α-Al2O3, (0001) surface plane, thickness t = 8.7 Å
functional: r²SCAN+D4
remark: doubtful: it includes the strain energy of another functional's geometry
surface energy: 2.1 J/m2
experiment: Al2O3 (R-3c): mean surface energy 1 J/m² (from equilibrium with liquid nickel, sessile drop)

ordered Ta0.5Nb0.5Al3 (space group Cmmm, #65), biaxially strained by -0.75% in the (010) plane (tetragonal {001})
functional: DFT-PBE
density of states within about 0.4 eV of the Fermi level: 0.163 states/eV per atom

Hf4C3N (space group R-3m, #166), (11-20) surface plane, thickness t = 6.6 Å
functional: DFT-PBE
work function: 3.2 eV

Ba3Sr (space group Fm-3m)
functional: DFT-PBEsol
lattice constant a: 9.657 Å
density: 3.685 g/cm³
mean distance to the nearest neighbour: 4.181 Å
shortest distance between two atoms: 4.181 Å